Computed values

When an O atom (bonded to 3 In and 1 Ga; 2.60 Å from the defect) at an O vacancy holding two H (charge 0; as two H on metals; the missing O was bonded to 1 In, 2 Ga and 1 Zn; nearest metals Ga at 1.7 Å, Zn at 1.8 Å, In at 2.2 Å, Ga at 3.1 Å and In at 3.7 Å) in amorphous In-Ga-Zn oxide (In:Ga:Zn = 2:1:1) is calculated with r2SCAN (remark: not checked against measurements; a learned potential made the glass; with the core hole its sign may differ), the initial-state O 1s binding-energy shift (relative to its element's mean in the defect-free film) is 0.94 eV and the initial-state O 1s binding-energy shift (relative to the same atom without the defect) is -0.14 eV.
When an O atom (bonded to 3 Ga; 3.70 Å from the defect) at an O vacancy with one H 3.9 Å away (charge +1; as H on metal; the missing O was bonded to 3 Ga; the metals nearest to the vacant site are Ga at 1.8 Å, Ga at 2.1 Å, Ga at 2.4 Å, Ga at 2.9 Å and Ga at 3.2 Å) in amorphous Ga-Zn mixed oxide with a molar Ga-to-Zn ratio of 5:1 is calculated with r2SCAN (remark: not checked against measurements; a learned potential made the glass; without the cell's charged background, about 0.2 eV higher per unit of positive charge; with the core hole its sign may differ), the initial-state O 1s binding-energy shift (relative to its element's mean in the defect-free film) is 1.19 eV and the initial-state O 1s binding-energy shift (relative to the same atom without the defect) is 0.81 eV.
We ran r2SCAN on an O atom (bonded to 1 Ga and 2 Zn; to 1 Ga and 3 Zn without the defect; 3.27 Å from the defect) at interstitial H (charge +1; as a hydroxyl; nearest metals Zn at 2.4 Å, Ga at 2.7 Å, Zn at 2.8 Å, Ga at 2.8 Å and Zn at 2.9 Å) in a-InGaZnO4 at a low density of 5.53 g/cm³ (remark: not checked against measurements; a learned potential made the glass; without the cell's charged background, about 0.2 eV higher per unit of positive charge; with the core hole its sign may differ) and found that its initial-state O 1s binding-energy shift (relative to its element's mean in the defect-free film) is 0.07 eV and its initial-state O 1s binding-energy shift (relative to the same atom without the defect) is -0.29 eV.
When an O atom (bonded to 2 Ga and 1 Zn; 2.80 Å from the defect) at an O vacancy holding one H (charge +1; as H on metal; the missing O was bonded to 2 Ga and 2 Zn; nearest metals Ga at 1.8 Å, Ga at 1.9 Å, Zn at 2.5 Å, Zn at 2.7 Å and Zn at 3.3 Å) in a-InGaZnO (In:Ga:Zn = 1:1:4) is calculated with r2SCAN (remark: not checked against measurements; a learned potential made the glass; includes a lasting rearrangement of the glass; without the cell's charged background, about 0.2 eV higher per unit of positive charge; with the core hole its sign may differ), the initial-state O 1s binding-energy shift (relative to its element's mean in the defect-free film) is 0.43 eV and the initial-state O 1s binding-energy shift (relative to the same atom without the defect) is 0.01 eV.
We ran r2SCAN on an O atom (bonded to 3 Ga; 2.84 Å from the defect) at an O vacancy holding one H (charge -1; as H on metal; the missing O was bonded to 1 Ga and 3 Zn; nearest metals Ga at 1.8 Å, Zn at 2.6 Å, Zn at 2.6 Å, Zn at 2.7 Å and Ga at 2.8 Å) in amorphous Ga-Zn mixed oxide with a molar Ga-to-Zn ratio of 1:1 (remark: not checked against measurements; a learned potential made the glass; metals trap two of the electrons; includes a lasting rearrangement of the glass; without the cell's charged background, about 0.2 eV higher per unit of positive charge; with the core hole its sign may differ) and found that its initial-state O 1s binding-energy shift (relative to its element's mean in the defect-free film) is 0.83 eV and its initial-state O 1s binding-energy shift (relative to the same atom without the defect) is 0.03 eV.
We ran r2SCAN on an O atom (bonded to 1 In and 2 Ga; 3.41 Å from the defect) at an O vacancy holding two H (charge 0; as two H on metals; the missing O was bonded to 1 In and 2 Ga; nearest metals Ga at 1.8 Å, In at 2.2 Å, Ga at 2.4 Å, Ga at 3.4 Å and Ga at 3.8 Å) in a-InGaZnO (In:Ga:Zn = 2:3:1) (remark: not checked against measurements; a learned potential made the glass; with the core hole its sign may differ) and found that its initial-state O 1s binding-energy shift (relative to its element's mean in the defect-free film) is 0.49 eV and its initial-state O 1s binding-energy shift (relative to the same atom without the defect) is 0.12 eV.
When an O atom (bonded to 1 In, 1 Ga and 2 Zn; 3.85 Å from the defect) at interstitial H (charge -1; as a hydroxyl; nearest metals Ga at 2.3 Å, Zn at 2.5 Å, Zn at 3.0 Å, In at 3.2 Å and Zn at 3.4 Å) in a-InGaZnO (In:Ga:Zn = 1:3:2) is calculated with r2SCAN (remark: not checked against measurements; a learned potential made the glass; metals trap two of the electrons, and in HSE06 such forms are almost never as stable as charge +1; without the cell's charged background, about 0.2 eV higher per unit of positive charge; with the core hole its sign may differ), the initial-state O 1s binding-energy shift (relative to its element's mean in the defect-free film) is 0.59 eV and the initial-state O 1s binding-energy shift (relative to the same atom without the defect) is 0.34 eV.
When an O atom (bonded to 1 Ga and 2 Zn; 2.53 Å from the defect) at an O vacancy with one H 2.5 Å away (charge -1; as H on metal; the missing O was bonded to 2 Ga and 2 Zn; the metals nearest to the vacant site are Zn at 1.6 Å, Ga at 2.1 Å, Ga at 2.2 Å, Zn at 2.4 Å and Ga at 3.6 Å) in amorphous Ga-Zn mixed oxide with a molar Ga-to-Zn ratio of 2:1 is calculated with r2SCAN (remark: not checked against measurements; a learned potential made the glass; metals trap two of the electrons; without the cell's charged background, about 0.2 eV higher per unit of positive charge; with the core hole its sign may differ), the initial-state O 1s binding-energy shift (relative to its element's mean in the defect-free film) is -0.69 eV and the initial-state O 1s binding-energy shift (relative to the same atom without the defect) is -0.38 eV.
When an O atom (bonded to 2 In and 1 Ga; 3.57 Å from the defect) at an O vacancy (charge +2; the missing O was bonded to 3 In and 1 Ga; nearest metals In at 1.9 Å, In at 2.2 Å, Ga at 2.4 Å, In at 2.6 Å and In at 3.3 Å) in amorphous In-Ga oxide (In:Ga = 3:1) is calculated with r2SCAN (remark: not checked against measurements; a learned potential made the glass; without the cell's charged background, about 0.2 eV higher per unit of positive charge; with the core hole its sign may differ), the initial-state O 1s binding-energy shift (relative to its element's mean in the defect-free film) is 0.10 eV and the initial-state O 1s binding-energy shift (relative to the same atom without the defect) is 0.20 eV.
We ran r2SCAN on an O atom (bonded to 2 In and 1 Ga; 3.06 Å from the defect) at an O vacancy holding one H (charge -1; as H on metal; the missing O was bonded to 2 In and 2 Zn; nearest metals In at 2.2 Å, In at 2.3 Å, Zn at 2.4 Å, Ga at 2.9 Å and Zn at 3.0 Å) in amorphous In-Ga-Zn oxide (In:Ga:Zn = 2:1:3) (remark: not checked against measurements; a learned potential made the glass; it may ionize in a larger cell; metals trap two of the electrons, and in HSE06 such forms are almost never as stable as charge +1; without the cell's charged background, about 0.2 eV higher per unit of positive charge; with the core hole its sign may differ) and found that its initial-state O 1s binding-energy shift (relative to its element's mean in the defect-free film) is -0.26 eV and its initial-state O 1s binding-energy shift (relative to the same atom without the defect) is -0.06 eV.
When an O atom (bonded to 3 In and 1 Ga; 3.87 Å from the defect) at an O vacancy (charge +2; the missing O was bonded to 2 In and 1 Ga; nearest metals Ga at 2.0 Å, In at 2.0 Å, In at 2.5 Å, In at 3.4 Å and In at 3.4 Å) in amorphous In-Ga oxide (In:Ga = 2:1) is calculated with r2SCAN (remark: not checked against measurements; a learned potential made the glass; without the cell's charged background, about 0.2 eV higher per unit of positive charge; with the core hole its sign may differ), the initial-state O 1s binding-energy shift (relative to its element's mean in the defect-free film) is 0.55 eV and the initial-state O 1s binding-energy shift (relative to the same atom without the defect) is 0.07 eV.
When an O atom (neighbours Ga at 1.85 Å (which has 5 O), In at 2.19 Å (3 O), In at 2.27 Å (5 O), In at 2.33 Å (6 O); 2.75 Å from the defect) at an O vacancy holding one H (charge +1; as H on metal; the missing O was bonded to 3 In and 1 Ga; nearest metals In at 2.5 Å, In at 2.5 Å, In at 2.7 Å, Ga at 2.7 Å and In at 3.0 Å) in amorphous In-Ga mixed oxide with a molar In-to-Ga ratio of 1:1 is calculated with r2SCAN (remark: not checked against measurements; a learned potential made the glass; includes a lasting rearrangement of the glass; without the cell's charged background, about 0.2 eV higher per unit of positive charge; with the core hole its sign may differ), the initial-state O 1s binding-energy shift (relative to its element's mean in the defect-free film) is 0.46 eV and the initial-state O 1s binding-energy shift (relative to the same atom without the defect) is 0.79 eV.
We ran r2SCAN on an O atom (bonded to 3 In; 3.25 Å from the defect) at an O vacancy (charge +2; the missing O was bonded to 1 In and 3 Zn; nearest metals Zn at 1.8 Å, Zn at 2.0 Å, In at 2.7 Å, Zn at 2.7 Å and In at 3.3 Å) in amorphous In-Zn mixed oxide with a molar In-to-Zn ratio of 2:1 (remark: not checked against measurements; a learned potential made the glass; without the cell's charged background, about 0.2 eV higher per unit of positive charge; with the core hole its sign may differ) and found that its initial-state O 1s binding-energy shift (relative to its element's mean in the defect-free film) is -0.69 eV and its initial-state O 1s binding-energy shift (relative to the same atom without the defect) is 0.10 eV.
When an O atom (bonded to 2 Ga and 1 Zn; 2.89 Å from the defect) at interstitial H (charge +1; as a hydroxyl; nearest metals Zn at 2.5 Å, Zn at 2.5 Å, Zn at 2.5 Å, Zn at 2.8 Å and Zn at 2.8 Å) in amorphous Ga-Zn mixed oxide with a molar Ga-to-Zn ratio of 1:2 is calculated with r2SCAN (remark: not checked against measurements; a learned potential made the glass; without the cell's charged background, about 0.2 eV higher per unit of positive charge; with the core hole its sign may differ), the initial-state O 1s binding-energy shift (relative to its element's mean in the defect-free film) is 0.84 eV and the initial-state O 1s binding-energy shift (relative to the same atom without the defect) is 0.13 eV.
When an O atom (neighbours Ga at 1.86 Å (which has 4 O), Ga at 1.90 Å (4 O), Zn at 2.05 Å (4 O), Zn at 2.10 Å (4 O)) in amorphous In-Ga-Zn oxide (In:Ga:Zn = 1:3:6) (defect-free, quenched sample 8) is calculated with r2SCAN (remark: not checked against measurements; a learned potential made the glass), the initial-state O 1s binding-energy shift (relative to its element's mean in the defect-free film) is 1.15 eV.
When an O atom (bonded to 2 In and 2 Zn; 2.81 Å from the defect) at an O vacancy holding two H (charge 0; as two H on metals; the missing O was bonded to 3 In and 1 Zn; nearest metals In at 1.7 Å, Zn at 2.3 Å, In at 2.4 Å, In at 2.7 Å and In at 3.6 Å) in amorphous In-Zn mixed oxide with a molar In-to-Zn ratio of 1:3 is calculated with r2SCAN (remark: not checked against measurements; a learned potential made the glass; with the core hole its sign may differ), the initial-state O 1s binding-energy shift (relative to its element's mean in the defect-free film) is 0.02 eV and the initial-state O 1s binding-energy shift (relative to the same atom without the defect) is -0.03 eV.
We ran r2SCAN on an O atom (bonded to 1 Ga and 3 Zn; 2.81 Å from the defect) at an O vacancy holding two H (charge 0; as two H on metals; the missing O was bonded to 4 Zn; nearest metals Zn at 2.0 Å, Zn at 2.1 Å, Zn at 2.4 Å, Zn at 2.8 Å and Zn at 2.9 Å) in amorphous Ga-Zn mixed oxide with a molar Ga-to-Zn ratio of 1:5 (remark: not checked against measurements; a learned potential made the glass; includes a lasting rearrangement of the glass; with the core hole its sign may differ) and found that its initial-state O 1s binding-energy shift (relative to its element's mean in the defect-free film) is 0.33 eV and its initial-state O 1s binding-energy shift (relative to the same atom without the defect) is 0.30 eV.
We ran r2SCAN on an O atom (bonded to 2 In and 2 Zn; 2.66 Å from the defect) at an O vacancy with one H 3.9 Å away (charge -1; as H on metal; the missing O was bonded to 1 In and 2 Ga; the metals nearest to the vacant site are In at 1.4 Å, Ga at 1.7 Å, Zn at 2.2 Å, Ga at 2.8 Å and Zn at 3.6 Å) in a-InGaZnO (In:Ga:Zn = 1:2:1) (remark: not checked against measurements; a learned potential made the glass; metals trap two of the electrons, and in HSE06 such forms are almost never as stable as charge +1; without the cell's charged background, about 0.2 eV higher per unit of positive charge; with the core hole its sign may differ) and found that its initial-state O 1s binding-energy shift (relative to its element's mean in the defect-free film) is 0.04 eV and its initial-state O 1s binding-energy shift (relative to the same atom without the defect) is 0.14 eV.
We ran r2SCAN on an O atom (of a hydroxyl; neighbours Ga at 1.91 Å (which has 4 O), In at 2.29 Å (6 O), In at 2.33 Å (6 O); H at 0.991 Å; 0.99 Å from the defect) at interstitial H (charge +1; as a hydroxyl; nearest metals Ga at 2.4 Å, Ga at 2.5 Å, In at 2.5 Å, Ga at 2.6 Å and In at 2.8 Å) in amorphous In-Ga oxide (In:Ga = 1:2) (remark: not checked against measurements; a learned potential made the glass; without the cell's charged background, about 0.2 eV higher per unit of positive charge; with the core hole its sign may differ) and found that its initial-state O 1s binding-energy shift (relative to its element's mean in the defect-free film) is 1.24 eV and its initial-state O 1s binding-energy shift (relative to the same atom without the defect) is 1.85 eV.
We ran r2SCAN on an O atom (bonded to 3 Ga; 3.10 Å from the defect) (the lower in shift of 2 such) at interstitial H (charge -1; as H on metal; nearest metals Ga at 1.7 Å, Ga at 1.8 Å, Ga at 2.6 Å, Zn at 2.7 Å and In at 3.1 Å) in amorphous In-Ga-Zn oxide (In:Ga:Zn = 1:4:1) (remark: not checked against measurements; a learned potential made the glass; usually not the lowest form at this charge; without the cell's charged background, about 0.2 eV higher per unit of positive charge; with the core hole its sign may differ) and found that its initial-state O 1s binding-energy shift (relative to its element's mean in the defect-free film) is 0.18 eV and its initial-state O 1s binding-energy shift (relative to the same atom without the defect) is -0.04 eV.
We ran r2SCAN on an O atom (bonded to 2 In and 1 Ga; 2.40 Å from the defect) at an O vacancy holding one H (charge -1; as H on metal; the missing O was bonded to 3 In; nearest metals In at 1.8 Å, In at 2.2 Å, In at 2.2 Å, In at 2.9 Å and In at 3.6 Å) in a-InGaZnO (In:Ga:Zn = 10:1:1) (remark: not checked against measurements; a learned potential made the glass; it may ionize in a larger cell; metals trap two of the electrons, and in HSE06 such forms are almost never as stable as charge +1; without the cell's charged background, about 0.2 eV higher per unit of positive charge; with the core hole its sign may differ) and found that its initial-state O 1s binding-energy shift (relative to its element's mean in the defect-free film) is 0.27 eV and its initial-state O 1s binding-energy shift (relative to the same atom without the defect) is 0.10 eV.
When an O atom (bonded to 1 In and 3 Zn; 3.12 Å from the defect) at an O vacancy holding two H (charge 0; as two H on metals; the missing O was bonded to 2 In and 2 Zn; nearest metals Zn at 1.9 Å, In at 2.4 Å, Zn at 2.6 Å, In at 2.8 Å and Zn at 3.0 Å) in amorphous In-Zn oxide (In:Zn = 1:2) is calculated with r2SCAN (remark: not checked against measurements; a learned potential made the glass; with the core hole its sign may differ), the initial-state O 1s binding-energy shift (relative to its element's mean in the defect-free film) is -0.18 eV and the initial-state O 1s binding-energy shift (relative to the same atom without the defect) is 0.17 eV.
We ran r2SCAN on an O atom (bonded to 4 In; 3.11 Å from the defect) at interstitial H (charge -1; as H on metal; nearest metals In at 1.8 Å, In at 1.9 Å, In at 3.0 Å, In at 3.5 Å and Zn at 3.6 Å) in amorphous In-Zn mixed oxide with a molar In-to-Zn ratio of 5:1 (remark: not checked against measurements; a learned potential made the glass; usually not the lowest form at this charge; without the cell's charged background, about 0.2 eV higher per unit of positive charge; with the core hole its sign may differ) and found that its initial-state O 1s binding-energy shift (relative to its element's mean in the defect-free film) is -0.11 eV and its initial-state O 1s binding-energy shift (relative to the same atom without the defect) is 0.09 eV.
We ran r2SCAN on an O atom (bonded to 1 In and 2 Ga; 2.80 Å from the defect) at interstitial H (charge -1; as a hydroxyl; nearest metals Ga at 2.3 Å, Zn at 2.6 Å, In at 2.7 Å, Ga at 2.7 Å and Ga at 3.0 Å) in a-InGaZnO (In:Ga:Zn = 3:2:1) (remark: not checked against measurements; a learned potential made the glass; it may ionize in a larger cell; metals trap two of the electrons, and in HSE06 such forms are almost never as stable as charge +1; without the cell's charged background, about 0.2 eV higher per unit of positive charge; with the core hole its sign may differ) and found that its initial-state O 1s binding-energy shift (relative to its element's mean in the defect-free film) is 0.64 eV and its initial-state O 1s binding-energy shift (relative to the same atom without the defect) is 0.44 eV.
When an O atom (bonded to 1 In, 1 Ga and 2 Zn; 2.89 Å from the defect) at an O vacancy (charge +2; the missing O was bonded to 2 In and 2 Zn; nearest metals Zn at 2.2 Å, In at 2.2 Å, Zn at 2.6 Å, In at 2.6 Å and Ga at 3.3 Å) in a-InGaZnO (In:Ga:Zn = 5:1:6) is calculated with r2SCAN (remark: not checked against measurements; a learned potential made the glass; without the cell's charged background, about 0.2 eV higher per unit of positive charge; with the core hole its sign may differ), the initial-state O 1s binding-energy shift (relative to its element's mean in the defect-free film) is 0.38 eV and the initial-state O 1s binding-energy shift (relative to the same atom without the defect) is -0.11 eV.
When an O atom (bonded to 3 In and 1 Zn; 3.80 Å from the defect) at interstitial H (charge -1; as a hydroxyl; nearest metals Ga at 2.4 Å, Ga at 2.5 Å, In at 2.6 Å, In at 2.7 Å and Zn at 3.2 Å) in a-InGaZnO (In:Ga:Zn = 3:1:2) is calculated with r2SCAN (remark: not checked against measurements; a learned potential made the glass; it may ionize in a larger cell; metals trap two of the electrons, and in HSE06 such forms are almost never as stable as charge +1; without the cell's charged background, about 0.2 eV higher per unit of positive charge; with the core hole its sign may differ), the initial-state O 1s binding-energy shift (relative to its element's mean in the defect-free film) is -0.29 eV and the initial-state O 1s binding-energy shift (relative to the same atom without the defect) is -0.06 eV.
When an O atom (bonded to 4 Zn; 3.19 Å from the defect) at interstitial H (charge -1; as a hydroxyl; nearest metals Zn at 2.4 Å, Zn at 2.4 Å, Zn at 2.6 Å, Zn at 2.8 Å and In at 2.9 Å) in amorphous In-Zn mixed oxide with a molar In-to-Zn ratio of 1:5 is calculated with r2SCAN (remark: not checked against measurements; a learned potential made the glass; it may ionize in a larger cell; metals trap two of the electrons, and in HSE06 such forms are almost never as stable as charge +1; without the cell's charged background, about 0.2 eV higher per unit of positive charge; with the core hole its sign may differ), the initial-state O 1s binding-energy shift (relative to its element's mean in the defect-free film) is 0.03 eV and the initial-state O 1s binding-energy shift (relative to the same atom without the defect) is -0.03 eV.
We ran r2SCAN on an O atom (bonded to 1 In and 2 Ga; 2.40 Å from the defect) at an O vacancy (charge 0; the missing O was bonded to 3 Ga; nearest metals Ga at 1.5 Å, Ga at 1.5 Å, Ga at 3.4 Å, Ga at 3.7 Å and Ga at 3.7 Å) in amorphous In-Ga mixed oxide with a molar In-to-Ga ratio of 1:5 (remark: not checked against measurements; a learned potential made the glass; includes a lasting rearrangement of the glass; with the core hole its sign may differ) and found that its initial-state O 1s binding-energy shift (relative to its element's mean in the defect-free film) is 0.16 eV and its initial-state O 1s binding-energy shift (relative to the same atom without the defect) is 0.21 eV.
We ran r2SCAN on an O atom (bonded to 4 In; 2.98 Å from the defect) at an O vacancy (charge 0; the missing O was bonded to 4 In; nearest metals In at 1.8 Å, In at 2.0 Å, In at 2.4 Å, In at 2.7 Å and In at 3.6 Å) in a-InGaZnO (In:Ga:Zn = 4:1:1) (remark: not checked against measurements; a learned potential made the glass; it may ionize in a larger cell; with the core hole its sign may differ) and found that its initial-state O 1s binding-energy shift (relative to its element's mean in the defect-free film) is 0.58 eV and its initial-state O 1s binding-energy shift (relative to the same atom without the defect) is -0.14 eV.
When an O atom (bonded to 2 Ga and 1 Zn; 2.53 Å from the defect) at an O vacancy holding one H (charge -1; as H on metal; the missing O was bonded to 1 In, 1 Ga and 2 Zn; nearest metals In at 1.6 Å, Ga at 1.6 Å, Zn at 2.5 Å, Ga at 2.9 Å and Zn at 2.9 Å) in a-InGaZnO (In:Ga:Zn = 1:1:2) is calculated with r2SCAN (remark: not checked against measurements; a learned potential made the glass; metals trap two of the electrons, and in HSE06 such forms are almost never as stable as charge +1; without the cell's charged background, about 0.2 eV higher per unit of positive charge; with the core hole its sign may differ), the initial-state O 1s binding-energy shift (relative to its element's mean in the defect-free film) is -0.18 eV and the initial-state O 1s binding-energy shift (relative to the same atom without the defect) is -0.39 eV.
When an O atom (bonded to 3 Ga; 3.75 Å from the defect) at an O vacancy (charge +2; the missing O was bonded to 3 Ga; nearest metals Ga at 1.9 Å, Ga at 2.1 Å, Ga at 2.4 Å, Ga at 3.5 Å and Ga at 3.5 Å) in glassy Ga2O3 is calculated with r2SCAN (remark: not checked against measurements; a learned potential made the glass; without the cell's charged background, about 0.2 eV higher per unit of positive charge; with the core hole its sign may differ), the initial-state O 1s binding-energy shift (relative to its element's mean in the defect-free film) is 0.82 eV and the initial-state O 1s binding-energy shift (relative to the same atom without the defect) is 0.67 eV.
We ran r2SCAN on an O atom (bonded to 1 Ga and 2 Zn; 3.61 Å from the defect) at an O vacancy holding one H (charge -1; as H on metal; the missing O was bonded to 4 In; nearest metals In at 1.7 Å, In at 1.8 Å, In at 2.2 Å, In at 2.4 Å and Zn at 3.2 Å) in amorphous In-Ga-Zn oxide (In:Ga:Zn = 5:1:3) (remark: not checked against measurements; a learned potential made the glass; it may ionize in a larger cell; metals trap two of the electrons, and in HSE06 such forms are almost never as stable as charge +1; without the cell's charged background, about 0.2 eV higher per unit of positive charge; with the core hole its sign may differ) and found that its initial-state O 1s binding-energy shift (relative to its element's mean in the defect-free film) is 0.01 eV and its initial-state O 1s binding-energy shift (relative to the same atom without the defect) is 0.02 eV.